First-principles data

Sc2SeS (R3m), neutral C interstitial, 52-atom cell, from the pure elements by r2SCAN+D3(BJ) => ΔE_f 3.01 eV